{"compound": "Ga7As4Sb3", "space_group": "P1", "system": "Sn substituting for Sb (site 1 of 3), 1 in 6", "method": "optPBE-vdW", "remark": "doubtful: it includes the strain energy of another functional's geometry", "ΔE_sub [eV]": 0.6}
{"compound": "V4W4Sn", "space_group": "Imm2", "method": "r²SCAN", "mean W–neighbor distance (2 nearest neighbors) [Å]": 2.591}
{"compound": "chalcopyrite AgAlS2", "space_group": "I-42d", "system": "Hg_Al, 1 in 8", "method": "HLE17", "total spin magnetic moment of the cell [μB]": 0.993, "largest single-site spin moment (m_max) [μB]": 0.101}
{"compound": "(11-20) HfTa2Nb2 surface", "space_group": "R-3m", "system": "11.7 Å film", "method": "BEEF-vdW", "WF [eV]": 4.7}
{"compound": "Pb2BaBN3", "space_group": "P4/mmm", "method": "r²SCAN", "cell parameter a [Å]": 4.078, "c-axis length [Å]": 8.046, "mass per unit volume [g/cm³]": 7.504, "mean nearest-neighbour distance [Å]": 1.940, "mean nearest-neighbor distance d_NN(Pb) [Å]": 2.284}
{"compound": "InAlSe2", "space_group": "Cc", "system": "S_Se (site 2 of 2), 1 in 16", "method": "r²SCAN", "ΔE_sub [eV]": -0.4}
{"compound": "Ca2AgIn8", "space_group": "P4/mmm", "system": "neutral Va_In (site 2 of 3), 33-atom cell, from the pure elements", "method": "GGA-PBEsol", "ΔE_f [eV]": 1.0}
{"compound": "Ca3Pt2Ga9", "space_group": "C2/m", "system": "neutral Va_Ga (5-fold site), 28-atom cell, from the pure elements", "method": "r²SCAN", "ΔE_f [eV]": 1.2}
{"compound": "NbPt2Pd6", "space_group": "C2/m", "method": "r2SCAN+SOC", "average volume per atom [A^3/atom]": 15}
{"compound": "Au7Cu2", "space_group": "P-62m", "system": "Zn substituting for Au (12-fold site), 1 in 21", "method": "r²SCAN", "ΔE_sub [eV]": -0.6}
{"compound": "Ag3Hg2In3Te2Se6", "space_group": "P1", "method": "HSE06", "CBM effective mass [m_e]": 0.06}
{"compound": "Ta7Nb9", "space_group": "Pm-3m", "system": "neutral Ta vacancy (site 3 of 3), 32-atom cell, Nb-rich", "method": "OFR2", "remark": "doubtful: it includes the strain energy of another functional's geometry", "ΔE_f [eV]": 2.6}
{"compound": "ScPdGe", "space_group": "P31m", "system": "Si substituting for Ge (next to 6 Pd and 3 Sc), 1 in 9", "method": "r²SCAN", "ΔE_sub [eV]": -0.3}
{"compound": "ScTa8", "space_group": "I4/mmm", "method": "LDA", "density of states within about 0.4 eV of the Fermi energy [states/eV per atom]": 1.399}
{"compound": "Ag2Cu", "space_group": "P4/nmm", "method": "HISS", "density of states within about 0.2 eV of the Fermi energy [states/eV per atom]": 0.227}
{"compound": "B20 PtAl", "space_group": "P213", "system": "Mg_Al, 1 in 16", "method": "HSE06", "ΔE_sub [eV]": 1.0}
{"compound": "Ga5AlN3Sb3", "space_group": "Cm", "system": "neutral O_i, 36-atom cell, from the pure elements", "method": "BEEF-vdW", "remark": "doubtful: it includes the strain energy of another functional's geometry", "ΔE_f [eV]": -2.5}
{"compound": "Hf3Ge", "space_group": "P1", "system": "neutral Ge_i, 32-atom cell", "method": "GGA-PBEsol", "density of states within about 0.4 eV of the Fermi energy [states/eV per atom]": 0.715}
{"compound": "Ni3Si", "space_group": "P63/mmc", "system": "Al substituting for Ni, 1 in 18", "method": "GGA-PBEsol", "ΔE_sub [eV]": -0.4}
{"compound": "CsPbIBr2", "space_group": "Pmn21", "method": "GGA-PBEsol", "remark": "doubtful", "orientationally averaged effective hole mass (harmonic average) [m_e]": 1.482}
{"compound": "Sn4SiGe3", "space_group": "P3m1", "method": "HSE06", "remark": "doubtful: it includes the strain energy of another functional's geometry", "mixing energy relative to SnGe and SnSi in the P63/mmc structure [meV atom⁻¹]": 3.429}
{"compound": "Ni2SiO4", "space_group": "Fd-3m", "system": "Cu_Ni, 1 in 8", "method": "HSE06", "cell parameter a [Å]": 8.054, "mean distance between the dopant and its 6 nearest neighbours [Å]": 2.081, "lattice volume change on a per-atom basis [%]": 0.268}
{"compound": "LaBi3", "system": "(100) film, about 9 Å thick ({110} on the underlying tetragonal axes), with Pb for the outermost Bi", "method": "GGA-PBEsol", "remark": "doubtful", "density of states within about 0.2 eV of the Fermi energy [states/eV per atom]": 0.697}
{"compound": "(110) Nb4Mo surface", "space_group": "I4/m", "system": "10.3 Å film", "method": "HSE06", "calculated E_g [eV]": 0.0}